DFT results

Task: estimate the DFT-r2SCAN result for the NbHf2ScGe8 (116) surface (space group Imm2, #44).
Answer: adsorption energy of whole H2 in r2SCAN -0.42 eV

Task: estimate the DFT-HSE06 result for BiSr2I (space group C2/c, #15).
Answer: calculated band gap 1.51 eV

Q: What does DFT-r2SCAN give for Sc7Bi8AcSr16O48 (space group P-1, #2)?
A: The formation energy is -2.65 eV/atom.

Task: estimate the HSE06+D3 result for Sn3PbRb8Te12 (space group C2, #5).
Answer: net magnetic moment 0.00 μB/atom

Task: estimate the DFT-r2SCAN result for Pt4LaBa (space group F-43m, #216).
Answer: volume 20.5 Å³/atom

Task: estimate the DFT-PBEsol result for Ga2Ba5 (space group Ibam, #72).
Answer: bulk modulus 17 GPa

Q: What does r2SCAN+U give for Bi3YO6 (space group I-42m, #121)?
A: The volume is 16.9 Å³/atom.

Task: estimate the DFT-r2SCAN result for RuAgBa2O6 (space group Pmc21, #26).
Answer: formation energy -1.73 eV/atom

Task: estimate the DFT-r2SCAN result for Ga3Pt2Ir2Ge4 (space group R-3m, #166).
Answer: calculated band gap 0.00 eV

Task: estimate the DFT-r2SCAN result for WLa2O6 (space group C2/c, #15).
Answer: electronic permittivity 4.24, lowest optical vibration at Γ 73 cm⁻¹ and highest vibration at Γ, with the longitudinal shift 883 cm⁻¹

Q: What does DFT (LDA) give for Tc4GeAs6Te (space group Pm, #6)?
A: The formation energy is -0.16 eV/atom.

Task: estimate the DFT-r2SCAN result for Cr3Co2O12 (space group Pbcn, #60).
Answer: net magnetic moment 0.00 μB/atom